DFT results

Formula, Symmetry, Functional, Remark, Energy relative to the composition-weighted average of LiBr and CsBr in their Fm-3m forms [meV per atom]
Cs3LiBr4, Pm-3m, LDA, doubtful: the cell and its end members may not have kept one structure, 161.4